Calculated properties

r²SCAN+rVV10 gives a two-dimensional structure of tetragonal antiperovskite Li<sub>2</sub>HOCl (1-layer slab) (remark: doubtful) an ionization potential of 8.93 eV. r2SCAN meta-GGA predicts that a sheet of RhMn3Te8 has an electronic DOS in a window of about ±0.4 eV centered on the Fermi energy of 0.326 states/eV per atom, a spin polarization P close to the Fermi level of 32.53 % and a largest on-site spin moment of 3.204 μB. DFT (PBEsol) predicts that Pb<sub>Al</sub> (site 1 of 7) in monoclinic Al<sub>7</sub>P<sub>5</sub>Sb<sub>2</sub> (space group Cm) (1 out of 21) (remark: doubtful) has a net spin magnetisation per cell of 0.394 μB and a largest on-site spin moment of 0.043 μB. DFT (PBEsol) predicts that orthorhombic SrCa<sub>2</sub>Au (space group Pnma) has an electronic DOS in a window of about ±0.4 eV centered on the Fermi energy of 0.930 states/eV per atom. DFT (PBEsol) predicts that a thin (110)-oriented layer of YScPd<sub>2</sub> (thickness ≈ 7 Å, Pt substituted for the outermost Pd) has a work function φ of 3.49 eV. HSE06 hybrid DFT gives orthorhombic Na<sub>5</sub>InO<sub>4</sub> (space group Pmmn) a theoretical bandgap energy of 3.30 eV. r2SCAN meta-GGA predicts that MoPt2Cu (space group P4/mmm) has a mean atomic volume of 14.3 Å3/atom. DFT (PBEsol) predicts that Cl substituting for S in FeSeS (space group P21/c) (1 in 8) has an energy of substitution of 1.20 eV.